Calculated properties

BPSG with an atomic ratio B:P:Si = 3:2:14 (modeled as Si₂₈B₆P₄O₇₅), reaction P=O + NH3 → P(NH2)-OH of one molecule with one P=O bond, at one 1.45 Å bond picked as typical, with the attacked P bonded to O at 1.45, O at 1.56, O at 1.56 and O at 1.58 Å, and the double bond's O to 1 P | rev-vdW-DF2 on r2SCAN+rVV10 geometries (remark: barely checked against measurements; the glass is a bond-switching model; probably about 0.2 eV too low, to judge by coupled cluster on molecules) | transition-state energy relative to the gas-phase molecule and pristine glass 1.45 eV
pristine Cu(111), reaction Ru(EtCp)2 → Ru(EtCp)* + EtCp* (Ru(EtCp)2 = bis(ethylcyclopentadienyl)ruthenium) at a full inhibitor layer of 1-hexyne (bound by BuCCH → C6H9* + ½ H2; 6.1 per nm²), 1.48 nm² cell | rev-vdW-DF2//r2SCAN+rVV10 (remark: not checked against measurements; a structure isn't fully relaxed; a surface atom is drawn up, over an unknown barrier; from a constrained structure, not a true saddle; its electronic state is in doubt) | TS energy relative to separated reactants 5.53 eV | activation barrier relative to the adsorbed state 5.89 eV | inhibitor-induced shift in transition-state energy (inhibited minus uninhibited surface, each at its best site) 5.42 eV